First-principles data

At the PBEsol level, ZrTiV4Ge4 (P4/m) shows a DOS within ~0.4 eV of EF of 0.662 states/eV per atom and an E_mix (ref. TiV2Ge2 and ZrV2Ge2, both P4/mbm) of 6.943 meV/atom.

At the LDA level, As at the Si position in Mg2Si (Pnma) (site fraction 1/16) (remark: doubtful: it includes the strain energy of another functional's geometry) shows a ΔE_sub of -1.2 eV.

At the r2SCAN level, Al at the B position (site 2 of 2) in beta-HgB4O7 (site fraction 1/16) shows a calculated largest energy gap near the Fermi level of 3.964 eV and a calculated E_LUMO − E_HOMO of 2.296 eV.

At the PET-OMat-S (machine-learned potential) level, a (100)-oriented In4AlP4As surface (I-4m2) (8.3 Å slab) shows a surface energy of 0.6 J m-2.